DFT results

crystal & space group & system & theory & calculated min. direct gap [eV] \\
\hline
Pb$_3$CdSeTe$_3$ & Cm, No. 8 & pressurized to 6 GPa & HSE & 1.190 \\
CdHg$_3$Zn$_4$Te$_8$ & P3m1, No. 156 & - & r2SCANh & 0.873 \\